Calculations on Rh (Fm-3m) with DFT (LDA) yield a D(E) averaged from about 0.4 eV below to about 0.4 eV above E_F of 1.316 states/eV per atom.
Calculations on neutral V_{Cd} (next to 1 Se and 3 Te) in ordered Cd0.8Hg0.2Se0.2Te0.8 (Cm) (30-atom simulation cell, with respect to the elemental phases) with DFT-r2SCAN (remark: doubtful) yield an E_f of 2.89 eV.
Calculations on Y3TaPt12 (P4/mmm) with optB88-vdW yield a D(E) averaged from about 0.4 eV below to about 0.4 eV above E_F of 0.466 states/eV per atom.
Calculations on CoSi (P21/c) with OFR2 (remark: doubtful: it includes the strain energy of another functional's geometry) yield a formation energy from the elements of -0.55 eV per atom. In experiments on CoSi (P213), the formation enthalpy is -100.42 kJ/mol.
Calculations on Li_{Pd} in Y3Pd2Zn (P4/mmm) (1 of 8 replaced) with SCAN+rVV10 yield a D(E) averaged from about 0.4 eV below to about 0.4 eV above E_F of 0.629 states/eV per atom.
With DFT-HSE06, we obtain for C_{N} in RhCo3N (Pm-3m) (1 of 8 replaced) a maximum local spin moment of 2.114 μB.
Calculations on VSeSN3Cl2 (P-1) with rev-vdW-DF2 (remark: doubtful) yield an effective mass of electrons of 3.91 m₀.
With r2SCAN+D3(BJ), we obtain for ordered Na0.75Li0.25H3Si2O6 (P1) a calculated electronic band gap of 5.84 eV.